Calculated properties

AlGa$_{3}$N$_{4}$ (Cm) was studied in DFT (r2SCAN), where its ΔE$_{f}$ equals -0.93 eV/atom. Nb2SnSSe5 (P3m1) was studied in rev-vdW-DF2, where its ΔE$_{f}$ equals -0.67 eV/atom.